DFT results

Q: What does PBEsol at r2SCAN's lattice give for Be on Al's site next to a vacancy of N in wurtzite AlN (space group P63mc) (charge +1, Cs symmetry)?
A: The average Be–N bond length over 3 bonds to the defect Be is 1.703 angstrom.